At the r²SCAN+U level, Rb2NpO4 (I4/mmm) shows a ΔHf of -2.65 eV/atom. According to r²SCAN+U, Mg17CoO18 (P-3m1) has an incompressibility of 168 GPa.